First-principles data

| Compound | Space group | System | Method | Remark | m_e* [mₑ] | experiment |
|---|---|---|---|---|---|---|
| orthorhombic Pb2InPO6 | Pmm2 | - | rev-vdW-DF2 | - | 0.31 | - |
| monoclinic LuNbP2I2 | Pm | +3% biaxial strain in the (100) plane | PBE+D3(BJ) | doubtful | 1.10 | - |
| SnF4 | I4/mmm | - | r2SCAN+D3(BJ) | - | 0.56 | - |
| tetragonal Pb3Ti2SnO9 | P4mm | - | GGA-PBEsol | - | 0.77 | - |
| BaHfO2S | P4/mmm | on the lattice of PbHfO2S | GGA-PBE | - | 0.39 | - |
| rhombohedral InGaO3 | R3c | - | PW91 | - | 0.15 | - |
| SnPtS4 | P3m1 | - | GGA-PBE | - | 0.55 | - |
| trigonal KAlGeO4 | P31c | on the lattice of KAlSiO4 | r²SCAN | - | 0.48 | - |
| monoclinic In2Al5PAs6 | Cm | - | GGA-PBE | - | 0.08 | - |
| PbFCl-type BaFCl | - | - | WC | - | 0.56 | - |
| cubic BaTiO3 | - | +1% biaxial strain in the (001) plane | GGA-PBE | - | 0.62 | unstrained BaTiO3 (phase not stated): electron mass = 10 m_e (smallest effective mass, slightly oxygen-deficient) |
| HfPtSe4 | P2/m | - | r2SCAN+rVV10 | - | 0.33 | - |